[r2SCAN meta-GGA] Cu3Au-type PdCu₃, Re_Pd, 1/8 substitution: substitution energy = 2.64 eV
[PET-OMAD-S (machine-learned potential)] C15 Laves phase TaV₂, Pb_Ta, 1/8 substitution: substitution energy = 1.53 eV